DFT results

bulk GaP (F-43m) in which 3.12% of the gallium sites are occupied by magnesium (impurity density 7.7×10²⁰ cm⁻³) (regularly spaced neutral dopants, constrained to the pristine r2SCAN cell, no SO coupling) was studied in LAK on r2SCAN geometries (remark: the same calculation in HSE06 missed its lab check), where its optical effective mass of the holes equals 0.515 m_e and its unscreened plasma energy equals 1.44 eV.